compound  system  functional  remark  result
gas-phase reaction SiCl3(NMe2) → SiHCl3 + MeN=CH2  -  transition-state theory on CCSD(T)//PBE0-D3(BJ)  not checked against measurements  base-10 logarithm of the high-pressure limiting rate constant (in s⁻¹) at 200 °C -22.8; base-10 logarithm of the high-pressure limiting rate constant (in s⁻¹) at 300 °C -16.6; base-10 logarithm of the high-pressure limiting rate constant (in s⁻¹) at 400 °C -12.2
Ge(100)-2×1 with the dangling bond of every dimer atom saturated by one H  etch step (*Ge)2(*GeH)GeF + HF(g) + H2O(g) → (*Ge)2GeF2 + *GeH2 + H2O(g) (HF breaking the Ge-Ge dimer bond, with H2O as the proton's relay), 1.28 nm² surface cell  r2SCAN+rVV10  its k-points omit Γ, so the gap may be too wide  vacuum-referenced highest occupied eigenvalue of the slab prior to the step -5.22 eV; slab LUMO energy vs. vacuum before the reaction step -3.83 eV; highest occupied orbital energy ε<sub>HOMO</sub> of the slab relative to E<sub>vac</sub> (post-step, any volatile product removed) -5.26 eV
pristine W(110)  tricarbonyl(cycloheptatriene)molybdenum adsorbed on a full inhibitor layer of (dimethylamino)trimethylsilane (bound by SiMe3(NMe2) → SiC5H14N* + ½ H2; 2.0 per nm²), 1.48 nm² supercell  transition-state theory on r2SCAN+rVV10  not checked against measurements; with estimated vibrations  Arrhenius activation energy of molecular desorption at 250 °C 0.53 eV; log10 of the frequency factor for molecular desorption in s⁻¹ at 250 °C 17.9; base-10 logarithm of the rate constant for desorption of the intact molecule in s⁻¹ at 150 °C 11.6; base-10 logarithm of the rate constant for desorption of the intact molecule in s⁻¹ at 250 °C 12.8
methylated a-SiO<sub>2</sub> slab modeling SiOCH, bearing 2.8 Si-CH<sub>3</sub> groups and 1.4 OH groups per nm²  reaction CH3O3S* + H2 → MeSO3H + H* at a full inhibitor layer of methanesulfonic acid (bound by MeSO3H + OH* → CH3SO3* + H2O; 0.7 per nm²), 1.45 nm² supercell, gas pressure 10 Pa  transition-state theory on r2SCAN+rVV10  this method missed its lab check on layers' densities and losses; one patch of a glass that a learned potential made; the slab may have a lower form  Arrhenius parameter E<sub>a</sub> for the rate constant from the adsorbed state at 250 °C 1.82 eV; lg(A/s⁻¹) for the forward reaction of the adsorbed reactant, T = 250 °C 8.9; lg(k/s⁻¹) for the reaction starting from the adsorbed state, 250 °C -8.6; lg(k<sub>rev</sub>/s⁻¹), T = 250 °C 3.0; −k<sub>B</sub> d ln k<sub>des</sub>/d(1/T) of the gaseous product at 250 °C 0.41 eV; log10 A (s⁻¹) for desorption of the gaseous product at 250 °C 16.2
breaking of the Ge-Si bond in a cluster model of SiGe, Ge(GeH<sub>3</sub>)(SiH<sub>3</sub>)(OH)-SiH<sub>3</sub>, on reaction with HF<sub>2</sub>⁻ in the aqueous phase  with 3 extra water molecules treated explicitly, 1 mol L⁻¹ etchant, direct pathway involving no adduct  ωB97M-V/SMD//B3LYP-D4  this method missed its lab check; rough, as its top isn't a saddle; ωB97M-V's barriers for Ge and SiGe are far above those from measured etch rates  ΔG‡ component at 25 °C from the electronic energy in vacuum 5.2 kJ mol⁻¹; continuum solvation contribution to the Gibbs energy of activation at 25 °C 73.4 kJ mol⁻¹; zero-point component ΔE<sub>ZPE</sub> of the Gibbs activation energy at 25 °C 6.0 kJ mol⁻¹; ΔH<sub>therm</sub> contribution to ΔG‡(25 °C) -1.6 kJ mol⁻¹; entropic contribution (−TΔS‡) to the Gibbs free energy of activation at 25 °C 59.7 kJ mol⁻¹
freestanding (100)-oriented ZrO<sub>2</sub> thin film 2 cation layers thick, cut from the ferroelectric orthorhombic Pca2_1 phase  P ∥ c, 2 H<sub>2</sub>O(ads) per face, 26 Å² cell  one-shot HSE06 on r2SCAN+rVV10 orbitals and geometries  not checked against measurements; sensitive to the arrangement of H; the k-mesh can miss a band edge  mean ionization potential (IP) of the top and bottom surfaces 7.22 eV; E<sub>ea</sub> averaged over the two sides 1.21 eV; theoretical band gap (counting any surface states) 6.0 eV
SiHF<sub>3</sub> adsorbed on the Si-terminated (112) surface of tetragonal WSi<sub>2</sub>  -  r2SCAN+rVV10//rev-vdW-DF2  the same calculation in rev-vdW-DF2 missed its lab check on binding energies  ΔG<sub>ads</sub> (harmonic approximation, 200 °C, 10 Pa) 0.83 eV; ΔG<sub>ads</sub> (harmonic approximation, 300 °C, 10 Pa) 1.05 eV; ΔG<sub>ads</sub> (harmonic approximation, 400 °C, 10 Pa) 1.26 eV
HfCl4 adsorbed on hydroxylated monoclinic HfO2(001), with 7.6 bridging OH per nm²  coverage 0.95 per nm², intact  rev-vdW-DF2//r2SCAN+rVV10  not checked against measurements; partly dissociated, with a bond stretched by over 18%  adsorbate binding energy E<sub>b</sub> (more negative = stronger binding) -2.35 eV
gas-phase dissociative electron attachment e⁻ + YCl2(OiPr) → YCl(OiPr) + Cl⁻  -  B2GP-PLYP-D3(BJ)//ωB97X-D3(BJ)  not checked against measurements  thermochemical threshold at 0 K 1.73 eV
adsorbed CCO on Ir(111) with preadsorbed CO at 3.9 per nm²  surface cell area 1.03 nm²  optB88-vdW//rev-vdW-DF2  the same calculation in rev-vdW-DF2 missed its lab check on clean surfaces  energy of formation from CH<sub>4</sub>(g), H<sub>2</sub>O(g) and H<sub>2</sub>(g) 2.87 eV; coverage-induced change in adsorption energy from the clean surface (positive if weaker) 0.17 eV
Si(100)-(2×1), with one H on each dimer atom  F atom (bonded to Si of the surface; one of 2 alike) of reacted SF4 (split into F2S (on Si) and 2 × F (on Si)), coverage 0.85 per nm²  HSE06 ΔSCF on r2SCAN+rVV10 geometries  its lab check passed, but had no case like this; other products may be lower  F 1s core-electron binding energy (CEBE) from the adsorbate-free substrate's vacuum level on a scale anchored to one measured line 690.13 eV
amorphous HfSiO<sub>4</sub> network  reaction Hf-O + H2O → Hf-OH + H-O of one molecule with one Hf-O bond, lowest identified by screening such bonds  PBE0-D3(BJ) on r2SCAN+rVV10 geometries  barely checked against measurements; a learned potential made the glass; probably about 0.2 eV too low, to judge by coupled cluster on molecules; the search is unsure in glasses with a metal; the molecule may have easier ways to react; the attacked bond doesn't fully break  relative TS energy ΔE<sub>TS</sub> (w.r.t. the gas-phase reactant and guest-free glass) -0.65 eV
amorphous Al<sub>2</sub>O<sub>3</sub> surface with an OH density of 7.2 nm⁻²  reaction O-[C4H12NSi]* + MoO2Cl2 → O-MoOCl2(O[C4H12NSi])* at a full inhibitor layer of bis(dimethylamino)dimethylsilane (bound by SiMe2(NMe2)2 + H* → SiC4H12N* + C2H7N; 1.8 per nm²), less one molecule per cell,, 1.11 nm² supercell  r2SCAN+rVV10  an unconfirmed saddle; one patch of a glass that a learned potential made; other bonds change too; the slab has a lower form  transition-state Bader charge of the reacting Si atom 3.06 e; transition-state Bader charge of the reacting Mo atom 2.61 e
decomposition of surface-bound CHC(O)O to surface-bound CC(O)O and hydrogen adatom on Mo(110)  -  harmonic transition-state theory on RPBE//rev-vdW-DF2  -  log10 of the forward rate constant in s⁻¹ at 200 °C 2.8; log10 of the forward rate constant in s⁻¹ at 300 °C 4.5; log10 of the forward rate constant in s⁻¹ at 400 °C 5.7; base-10 logarithm of the per-site reverse rate constant in s⁻¹ at 300 °C and unit coverages 4.6
indium atom replacing molybdenum in a free-standing 2H-MoS<sub>2</sub> monolayer  -  rev-vdW-DF2  such values missed their lab check  (0/+) thermodynamic transition level above the valence band edge 0.07 eV; (0/+) thermodynamic transition level below the conduction band edge 1.65 eV; ε(+1/0) vs. vacuum -6.09 eV; (−/0) thermodynamic transition level above the valence band edge 1.02 eV; (−/0) thermodynamic transition level below the conduction band edge 0.70 eV; ε(0/-1) vs. vacuum -5.14 eV
pristine C54 TiSi<sub>2</sub>(001)  surface Ti atom (bonded to H and 8 Si, and to Si of the adsorbate; 0.1 Å above the adsorbate-free surface's top heavy atom) beside intact adsorbed SiH2Cl2, adsorbate coverage of 0.64 per nm²  RPBE ΔSCF on r2SCAN+rVV10 geometries  its lab check passed, but had no case like this; the thin slab distorts; the surface is metastable, as it has a lower form; its calibration, in a metal, may not carry over; at best metastable, as a reacted form is lower  Ti 2p3/2 core-level binding energy relative to E<sub>F</sub> (calibrated against one experimental peak) 453.90 eV
oxidation of the Si-Si bond in the silicon cluster model Si(SiH<sub>3</sub>)<sub>2</sub>(OH)-SiH<sub>3</sub> by H<sub>2</sub>O<sub>2</sub> in aqueous solution  explicit solvation by 3 extra waters, 1 molar etchant, oxidation in more than one elementary step  PBE0-D3(BJ)/SMD//B3LYP-D4  this method missed its lab check  Gibbs free energy of the reactant complex relative to the separated reactants at 25 °C 19.2 kJ mol⁻¹; relative Gibbs energy of the intermediate adduct (25 °C, separated reactants taken as zero) 78.2 kJ mol⁻¹; Gibbs energy at 25 °C of the 2nd TS (forming bond Si–O, breaking bonds Si–Si and O–O, 3 hydrogen transfers) minus that of the separated reactants 89.8 kJ mol⁻¹; relative free energy of the product complex (PC) at 25 °C, with the sum of the isolated reactants set to zero -475.0 kJ mol⁻¹
Hf(MeCp)(NH2) adsorbed on Hf/N-terminated HfN(100)  -  RPBE//rev-vdW-DF2  the same calculation in rev-vdW-DF2 missed its lab check; the program warned about an electronic state  formation energy referenced to solid Hf and gas-phase CH<sub>4</sub>, NH<sub>3</sub> and H<sub>2</sub> 5.48 eV
gas-phase dissociation Hnacnac → CH3NHC(CH2)CHC(CH3)NCH3 + H  parent molecule: N,N'-dimethyl-2,4-pentanediimine (enamine)  ωB97M-V//ωB97X-D3(BJ)  not checked against measurements  BDE at 0 K 3.72 eV
hydrogen interstitial (H_i) in a-In-Ga-Zn-O with In:Ga:Zn = 10:1:1  O-site average, CN(O–In) = 3  r2SCAN  a learned potential made the glass; not checked against measurements  energy referenced to the average over O sites, charge +1 -0.25 eV
adsorbed OH on Si-terminated PtSi(011), with lattice axes ordered b < a < c  surface cell area 1.58 nm²  optB88-vdW//rev-vdW-DF2  not checked against measurements; the surface itself rearranges; lies above a mixture of thinner and denser layers in rev-vdW-DF2  E<sub>f</sub> per adsorbate at 7.6 nm⁻² (average, referenced to H<sub>2</sub>O(g) and H<sub>2</sub>(g)) -1.22 eV; E<sub>f</sub> per adsorbate at 10.1 nm⁻² (average, referenced to H<sub>2</sub>O(g) and H<sub>2</sub>(g)) -1.08 eV
reaction Al(CH3CH(CH2)CH3)3* + Ti(N(CH3)2)2Cl2* → Al(CH3CH(CH2)CH3)3Cl* + Ti(N(CH3)2)2Cl* on Al-terminated γ-TiAl(110)  -  rev-vdW-DF2  this method missed its lab check  E<sub>a</sub> relative to separately adsorbed reactants 0.54 eV
β-Si3N4(0001) with 6.0 OH and 6.0 NH per nm²  MoF6 adsorbed, 1.50 nm² cell  r2SCAN+rVV10  includes a surface proton's move; the slab has a lower form  Δμ<sub>z</sub> of the cell on adsorption, with z along the outward normal and positive meaning positive end outward 0.08 e Å; ZPE correction to the adsorption energy 0.06 eV; ΔS<sub>ads</sub> (harmonic, 250 °C, 1 bar) -172 J/(mol K)
reaction Ru(Me-amd)2(CO)2* → Ru(Me-amd)(CO)2* + Me-amd* on Ru(0001)  Me-amd: N,N'-dimethylacetamidinate  harmonic transition-state theory on optB88-vdW//rev-vdW-DF2  the same calculation in rev-vdW-DF2 missed its lab check on barriers; DFT didn't follow the whole path  log10 of the forward rate constant in s⁻¹ at 200 °C 11.9; log10 of the forward rate constant in s⁻¹ at 300 °C 12.1; log10 of the forward rate constant in s⁻¹ at 400 °C 12.3; base-10 logarithm of the per-site reverse rate constant in s⁻¹ at 300 °C and unit coverages -2.3; log10 of the reactive sticking coefficient at 300 °C 0.0